compound & space group & system & theory & result \\
\hline
cubic Nb3S & Pm-3n & - & MS-B86bl & E_f -0.13 eV/atom \\
monoclinic Mg2Sb2O7 & C2/m & - & HSE06 & electron effective mass m* 0.37 m₀ \\
rhombohedral GaCo3Ti2 & R-3m & - & r²SCAN & V/N 12.6 Å³ per atom \\
orthorhombic IrYGe2 & Cmcm & pressure: 3 GPa & HSE06 & DOS within ~0.2 eV of EF 0.338 states/eV per atom \\